According to HSE06 on r2SCAN geometries, an O atom (bonded to 2 In and 1 Ga; 3.09 Å from the defect) at an O vacancy holding two H (charge +2; as one H on metal and a hydroxyl; the missing O was bonded to 2 In and 1 Ga; nearest metals In at 2.0 Å, In at 2.1 Å, Ga at 2.8 Å, Ga at 3.0 Å and Ga at 3.4 Å) in amorphous In-Ga-Zn oxide (In:Ga:Zn = 3:2:1) (remark: such values missed their lab check; a learned potential made the glass) has an oxygen-17 quadrupolar coupling C_Q of 4.96 MHz.

According to ωB97M-V/C-PCM//B3LYP-D4, NH2O⁻-mediated Si–P bond cleavage in SiH2(OH)–PH2 in water, a cluster model of phosphorus-doped silicon (3 additional explicit water molecules, 1 M etchant, associative mechanism) (remark: this method missed its lab check; the change with temperature is unreliable) has a log₁₀(k_TST/s⁻¹) per bond (80 °C, [etchant] = 1 M) of 7.1.

At the r2SCAN+rVV10 with HSE06 band edges level, an interstitial C atom (C_i) in galena (lead(II) sulfide) (remark: a lower state may be missing; such peaks were too low in GaN; this method missed its lab check on levels) shows a luminescence band maximum for radiative capture of an electron by the defect with charge +1 of 0.37 eV.

According to RPBE//r2SCAN+rVV10, the reaction Zr* + 4 F* + SiBr4(g) → ZrF3Br(g) + SiFBr3(g) at the added Zr atom (originally bonded to 6 F) on β-ZrF4(100) with one additional formula unit of ZrF4 (1.54 nm² surface cell) (remark: r2SCAN+rVV10 missed its lab check on which materials etch) has an overall energy of reaction per atom etched of -0.43 eV.